Simulation summary

Task: estimate the r2SCAN result for Ga3Sn intermetallic (space group Cmcm, orthorhombic).
Answer: calculated density 6.63 g/cm3

Q: What does r2SCAN give for K3Sb4O13B (space group P-1, triclinic)?
A: The calculated density is 4.54 g/cm3.

Task: estimate the r2SCAN result for TaFeIrZn intermetallic (space group F-43m, cubic).
Answer: calculated density 14.4 g/cm3

Task: estimate the r2SCAN+rVV10 result for C5H9N2O8Tb (space group C2221).
Answer: calculated density 2.48 g/cm3

Task: estimate the r2SCAN result for In3Al2F9 (space group R-3c).
Answer: calculated density 4.26 g/cm3

Q: What does r2SCAN give for Ca8Pd2Au intermetallic (space group Cm, monoclinic)?
A: The calculated density is 3.50 g/cm3.

Q: What does r2SCAN+U give for the chromium hafnium vanadium oxide CrHfVO6 (space group P42nm, tetragonal)?
A: The calculated density is 6.53 g/cm3.

Q: What does r2SCAN+U give for GaCrF5 (space group C2/c)?
A: The calculated density is 4.02 g/cm3.

Q: What does r2SCAN give for CrMn2Fe5 intermetallic (space group I4/mmm, tetragonal)?
A: The calculated density is 7.43 g/cm3.

Q: What does r2SCAN give for La2NiAu3Ga4 intermetallic (space group P-4m2, tetragonal)?
A: The calculated density is 9.98 g/cm3.

Q: What does r2SCAN give for La5NiPb3 intermetallic (space group P63/mcm, hexagonal)?
A: The calculated density is 7.87 g/cm3.

Q: What does r2SCAN give for the lanthanum titanium oxide La2Ti3O9 (space group P63/m, hexagonal) (remark: elastically unstable)?
A: The calculated density is 4.25 g/cm3.

Q: What does r2SCAN give for Ti3Sb2P6O24 (space group R3, rhombohedral)?
A: The calculated density is 3.42 g/cm3.

Task: estimate the r2SCAN result for TiCrRhGa intermetallic (space group F-43m, cubic) (remark: elastically unstable).
Answer: calculated density 7.82 g/cm3

Q: What does r2SCAN+U give for Bi2FeO6 (space group P321)?
A: The calculated density is 8.14 g/cm3.

Task: estimate the r2SCAN+U result for In2FeTeO8 (space group Cmmm, orthorhombic).
Answer: calculated density 6.34 g/cm3

Task: estimate the r2SCAN result for Zr3Pt2 intermetallic (space group P4/mbm, tetragonal) (remark: elastically unstable).
Answer: calculated density 11.1 g/cm3

Task: estimate the r2SCAN result for Ba3Ca2Au4 intermetallic (space group C2/m, monoclinic).
Answer: calculated density 7.19 g/cm3

Task: estimate the r2SCAN result for Cu3Hf3S8 (space group R-3m).
Answer: calculated density 6.00 g/cm3

Q: What does r2SCAN+U give for neodymium chromate(V) (NdCrO4) (space group I41/amd, tetragonal)?
A: The calculated density is 5.02 g/cm3.

Task: estimate the r2SCAN result for CrFe2Rh2 (space group C2/c).
Answer: calculated density 9.30 g/cm3

Q: What does r2SCAN give for MgAu2Zn2 intermetallic (space group I4/mmm, tetragonal) (remark: elastically unstable)?
A: The calculated density is 10.5 g/cm3.

Q: What does r2SCAN give for CeRh3B (space group Pm-3m)?
A: The calculated density is 10.2 g/cm3.

Task: estimate the r2SCAN result for the cesium palladium fluoride CsPdF6 (space group R-3m, rhombohedral).
Answer: calculated density 4.08 g/cm3